Within DD-PBE0 on HSE06 geometries, Fe on Ga's site next to In on Ga's site in wurtzite GaN [P63mc] (charge 0, spin 5/2, about Cs symmetry, nucleus: N with 2 Ga at 1.93 Å, 1 Fe at 1.95 Å and 1 In at 2.10 Å, 1.95 Å from the atom with the most spin) is found to have an isotropic ¹⁴N hyperfine coupling a of 5.71 MHz, an axial ¹⁴N hyperfine coupling b (A∥ = a + 2b) of 0.91 MHz, a quadrupole coupling eQVzz/h of ¹⁴N of -0.65 MHz and a net spin on the atom (in its Voronoi cell) of 0.186 electrons.

Within DD-PBE0 on HSE06 geometries, a vacancy–C defect pair (V_B–C_N) in cubic boron nitride (charge 0, spin 1, about C3v symmetry, nucleus: N with 4 B at 1.56 to 1.58 Å, 2.46 Å from the atom with the most spin, mean of 6 alike) is found to have an isotropic ¹⁴N hyperfine coupling a of 3.12 MHz, an axial ¹⁴N hyperfine coupling b (A∥ = a + 2b) of 1.21 MHz, a quadrupole coupling eQVzz/h of ¹⁴N of 0.19 MHz and a net spin on the atom (in its Voronoi cell) of 0.037 electrons.

Zn on Al's site next to a vacancy of Al in wurtzite AlN [P63mc] (charge 0, spin 1, about Cs symmetry, nucleus: N with 3 Al at 1.88 to 1.90 Å, 3.55 Å from the atom with the most spin, mean of 2 alike) was studied in PBEsol on HSE06 geometries (remark: the ground state is unsure; may be spin-contaminated), where its isotropic ¹⁴N hyperfine coupling a equals 9.60 MHz, its axial ¹⁴N hyperfine coupling b (A∥ = a + 2b) equals 15.4 MHz, its quadrupole coupling eQVzz/h of ¹⁴N equals 4.78 MHz and its net spin on the atom (in its Voronoi cell) equals 0.694 electrons.